CrNbCN (R3m), (11-20) surface, 6.1 Å film; hybrid DFT (HSE06) (remark: doubtful: the run may have ended in a false, metastable or unconverged electronic or spin state); net magnetic moment μ 0.3 μB/atom
Nb2C (P-3m1), Hf substituting for Nb, 1 in 18; DFT (r2SCAN); a 3.137 Å; c-axis length 4.994 Å; ⟨d⟩ from the doped site to its 3 NNs 2.256 Å; volume change per atom 0.663 %
Ta4W5 (P-3m1); DFT-PBEsol; cell volume per atom 16 Å^3/atom
Ti6FeGe2 (P-62m), neutral missing titanium atom (13-fold site), relative to the pure elements, supercell of 27 atoms; DFT (r2SCAN); E_form 2.8 eV